DFT results

* bare Ge(100), with buckled dimers (p(2×2)), surface Ge atom (bonded to 3 Ge, and to W of the adsorbate; 0.2 Å below the adsorbate-free surface's top heavy atom) beside reacted W(CO)6 (split into C5O5W (on Ge) and CO (on Ge)), coverage 0.78 per nm²: HSE06 ΔSCF on r2SCAN+rVV10 geometries (remark: its lab check passed, but had no case like this; a 3p hole stands in for the 3d one; other products may be lower) core-level Ge 3d5/2 binding energy (from the vacuum level of the adsorbate-free surface, calibrated to one measured line) 33.85 eV, core-level Ge 3d5/2 binding-energy shift (relative to the substrate's own line) 0.03 eV